DFT results

Task: estimate the DD-PBE0 on HSE06 geometries result for Co on Hf's site in monoclinic HfO2 (P21/c) (charge -1, spin 2, about C1 symmetry, nucleus: O with 1 Co at 1.93 Å and 2 Hf at 2.07 to 2.12 Å, 1.93 Å from the atom with the most spin).
Answer: ¹⁷O A_iso -18.3 MHz, anisotropic ¹⁷O hyperfine coupling constant b (A∥ = a + 2b) 4.05 MHz, C_Q(¹⁷O) -2.65 MHz and atomic spin population (Voronoi partitioning) 0.188 electrons

Q: What does DD-PBE0 on HSE06 geometries give for a C_i center in α-quartz SiO2 (charge +1, spin 1/2, about C1 symmetry, nucleus: O with 2 Si at 1.58 to 1.63 Å, 3.67 Å from the atom with the most spin) (remark: a lower, rearranged state exists)?
A: The ¹⁷O A_iso is -13.6 MHz, the anisotropic ¹⁷O hyperfine coupling constant b (A∥ = a + 2b) is -3.04 MHz, the C_Q(¹⁷O) is -4.91 MHz and the atomic spin population (Voronoi partitioning) is 0.015 electrons.